Computed values

DFT-PBEsol gives a (001) surface slab of Ir2In5 (approximately 11 Å thick, with La on the outermost In sites) an average nearest-neighbor distance of 2.688 Å, a height difference Δz between the highest and lowest atoms of 10.06 Å and a distance from a substituent to the closest unsubstituted atom of the slab of 2.702 Å.

DFT-PBEsol gives the Ca4Pt3(10-11) surface [R-3m] (film thickness 8.3 Å) a surface formation energy of 0.93 J/m^2.

optB88-vdW gives a Te-on-S substitution (next to 2 Sn and 1 Zr) in ZrTiSn2S8 [P2/m] (1-in-16 replacement) (remark: doubtful: it includes the strain energy of another functional's geometry) a substitution energy E_sub of 0.99 eV.

r2SCAN+D3(BJ)-ATM gives a neutral vacancy on the Ag sublattice (site 3 of 4) in Ag4CuIn3 [P3m1] (32-atom host supercell) a near-Fermi-level density of states (DOS, window half-width ≈ 0.4 eV) of 0.288 states/eV per atom.

DFT-HSE06 gives UPb2TeO8 [P2_1/c] a calculated band gap E_g of 3.68 eV.

DFT-r2SCAN predicts that a Fe-on-Pd substitution in PdNiGa [P4/nmm] (1-in-8 replacement) has a unit-cell edge length a of 3.542 Å, a cell length c of 6.381 Å, an average distance from the dopant site to its 13 nearest neighbors of 2.821 Å and an atomic volume change ΔΩ/Ω_0 of -0.137 %.

DFT-PBEsol gives a neutral O interstitial in HfTi3O8 [C222] (36-atom cell, from the pure elements) an E_form of 0.99 eV.

DFT-HSE06 gives the YAsO(100) surface [Imm2] (film thickness 3.9 Å) a calculated band gap E_g of 1.11 eV.